Computed values

Task: estimate the HSE result for the AlZrTaO<sub>6</sub>(100) surface (P4<sub>2</sub>nm, no. 102) (4.7 Å film).
Answer: mean NN distance 1.849 Å, z<sub>max</sub> − z<sub>min</sub> of the slab's atomic positions 4.476 Å and shortest interatomic distance d<sub>min</sub> 1.795 Å

Task: estimate the r²SCAN result for the Y<sub>2</sub>PdGe(010) surface (Amm2, no. 38) (7.7 Å film).
Answer: mean NN distance 2.780 Å, z<sub>max</sub> − z<sub>min</sub> of the slab's atomic positions 5.857 Å and shortest interatomic distance d<sub>min</sub> 2.523 Å

Task: estimate the r²SCAN result for the Ta<sub>2</sub>WC<sub>3</sub>(001) surface (I4/mmm, no. 139) (13.2 Å film).
Answer: mean NN distance 2.144 Å, z<sub>max</sub> − z<sub>min</sub> of the slab's atomic positions 11.22 Å and shortest interatomic distance d<sub>min</sub> 2.034 Å

Q: What does HSE give for the Cd<sub>2</sub>Zn<sub>3</sub>Se<sub>5</sub>(100) surface (I-4m2, no. 119) (6.1 Å film)?
A: The mean NN distance is 2.484 Å, the z<sub>max</sub> − z<sub>min</sub> of the slab's atomic positions is 4.620 Å and the shortest interatomic distance d<sub>min</sub> is 2.417 Å.

Q: What does r²SCAN give for the NbV<sub>2</sub>Ga<sub>2</sub>(001) surface (C2/m, no. 12) (9.7 Å film)?
A: The mean NN distance is 2.622 Å, the z<sub>max</sub> − z<sub>min</sub> of the slab's atomic positions is 8.515 Å and the shortest interatomic distance d<sub>min</sub> is 2.600 Å.

Q: What does HSE give for the Pb<sub>4</sub>Se<sub>3</sub>Te(001) surface (P2<sub>1</sub>/m, no. 11) (10.1 Å film)?
A: The mean NN distance is 2.859 Å, the z<sub>max</sub> − z<sub>min</sub> of the slab's atomic positions is 8.694 Å and the shortest interatomic distance d<sub>min</sub> is 2.773 Å.

Task: estimate the r²SCAN result for the (010) surface of Zr3Ti2TaN6 (C2/m) (4.7 Å film).
Answer: mean NN distance 2.120 Å, z<sub>max</sub> − z<sub>min</sub> of the slab's atomic positions 3.022 Å and shortest interatomic distance d<sub>min</sub> 2.026 Å

Task: estimate the r²SCAN result for the RuSbAs(010) surface (P2<sub>1</sub>/c, no. 14) (6.4 Å film).
Answer: mean NN distance 2.471 Å, z<sub>max</sub> − z<sub>min</sub> of the slab's atomic positions 5.083 Å and shortest interatomic distance d<sub>min</sub> 2.377 Å

Q: What does GGA-PBEsol give for a (100) film of K2PdS2 (about 9 Å thick, with Na for the outermost K)?
A: The mean NN distance is 2.564 Å, the thickness t measured between outermost atomic centres is 7.592 Å and the substituent–host nearest-neighbor distance in the film is 2.942 Å.

Q: What does r²SCAN give for the Ba<sub>2</sub>Bi<sub>2</sub>O<sub>2</sub>Te<sub>3</sub>(010) surface (C2/m, no. 12) (8.7 Å film)?
A: The mean NN distance is 2.467 Å, the z<sub>max</sub> − z<sub>min</sub> of the slab's atomic positions is 6.590 Å and the shortest interatomic distance d<sub>min</sub> is 2.062 Å.

Q: What does r²SCAN give for the ZrTi<sub>4</sub>Ir(010) surface (C2/m, no. 12) (4.5 Å film)?
A: The mean NN distance is 2.539 Å, the z<sub>max</sub> − z<sub>min</sub> of the slab's atomic positions is 2.422 Å and the shortest interatomic distance d<sub>min</sub> is 2.405 Å.

Q: What does GGA-PBEsol give for the Nb<sub>8</sub>W<sub>2</sub>Mo(110) surface (C2/m, no. 12) (8.5 Å film)?
A: The mean NN distance is 2.657 Å, the z<sub>max</sub> − z<sub>min</sub> of the slab's atomic positions is 7.686 Å and the shortest interatomic distance d<sub>min</sub> is 2.581 Å.

Q: What does r²SCAN give for the YCu<sub>4</sub>As<sub>2</sub>(001) surface (P4<sub>2</sub>/mnm, no. 136) (9.7 Å film)?
A: The mean NN distance is 2.479 Å, the z<sub>max</sub> − z<sub>min</sub> of the slab's atomic positions is 8.228 Å and the shortest interatomic distance d<sub>min</sub> is 2.391 Å.

Q: What does HSE give for the ZnSb<sub>2</sub>(001) surface (P2<sub>1</sub>/c, no. 14) (12.9 Å film)?
A: The mean NN distance is 2.632 Å, the z<sub>max</sub> − z<sub>min</sub> of the slab's atomic positions is 12.33 Å and the shortest interatomic distance d<sub>min</sub> is 2.578 Å.

Q: What does GGA-PBEsol give for the (001) surface of NiCu6 (C2/m) (7.5 Å film)?
A: The mean NN distance is 2.461 Å, the z<sub>max</sub> − z<sub>min</sub> of the slab's atomic positions is 6.244 Å and the shortest interatomic distance d<sub>min</sub> is 2.449 Å.

Task: estimate the r²SCAN result for the Ag<sub>2</sub>AsS<sub>3</sub>(010) surface (Imm2, no. 44) (5.7 Å film).
Answer: mean NN distance 2.336 Å, z<sub>max</sub> − z<sub>min</sub> of the slab's atomic positions 3.711 Å and shortest interatomic distance d<sub>min</sub> 2.205 Å

Q: What does r²SCAN give for the (010) surface of Sc2CuSe (Cmcm) (10.5 Å film)?
A: The mean NN distance is 2.698 Å, the z<sub>max</sub> − z<sub>min</sub> of the slab's atomic positions is 8.434 Å and the shortest interatomic distance d<sub>min</sub> is 2.576 Å.

Q: What does r²SCAN give for the ZrZn<sub>2</sub>Sb(100) surface (I-4m2, no. 119) (4.0 Å film)?
A: The mean NN distance is 2.778 Å, the z<sub>max</sub> − z<sub>min</sub> of the slab's atomic positions is 2.665 Å and the shortest interatomic distance d<sub>min</sub> is 2.732 Å.

Q: What does GGA-PBEsol give for a slab cut parallel to the (100) plane of CaAl<sub>2</sub>Te<sub>4</sub> (about 12 Å thick (on the ordered crystal's own axes), with S for the outermost Te)?
A: The mean NN distance is 2.585 Å, the thickness t measured between outermost atomic centres is 10.29 Å and the substituent–host nearest-neighbor distance in the film is 2.267 Å.

Q: What does r²SCAN give for the Au<sub>3</sub>AgCu<sub>2</sub>(101) surface (P4/mmm, no. 123) (10.9 Å film)?
A: The mean NN distance is 2.635 Å, the z<sub>max</sub> − z<sub>min</sub> of the slab's atomic positions is 9.867 Å and the shortest interatomic distance d<sub>min</sub> is 2.444 Å.

Q: What does r²SCAN give for the Ca<sub>2</sub>Mg<sub>2</sub>Cu(11-20) surface (R-3m, no. 166) (10.4 Å film)?
A: The mean NN distance is 2.765 Å, the z<sub>max</sub> − z<sub>min</sub> of the slab's atomic positions is 7.990 Å and the shortest interatomic distance d<sub>min</sub> is 2.637 Å.

Task: estimate the r²SCAN result for the (11-20) surface of HfWN (P3m1) (7.8 Å film).
Answer: mean NN distance 2.093 Å, z<sub>max</sub> − z<sub>min</sub> of the slab's atomic positions 6.311 Å and shortest interatomic distance d<sub>min</sub> 2.032 Å

Q: What does r²SCAN give for the (110) surface of Au5Cu (P4/mmm) (6.1 Å film)?
A: The mean NN distance is 2.757 Å, the z<sub>max</sub> − z<sub>min</sub> of the slab's atomic positions is 4.065 Å and the shortest interatomic distance d<sub>min</sub> is 2.611 Å.

Q: What does HSE give for the ScPb<sub>2</sub>BiO<sub>6</sub>(010) surface (P2<sub>1</sub>/c, no. 14) (11.7 Å film)?
A: The mean NN distance is 2.104 Å, the z<sub>max</sub> − z<sub>min</sub> of the slab's atomic positions is 11.62 Å and the shortest interatomic distance d<sub>min</sub> is 1.964 Å.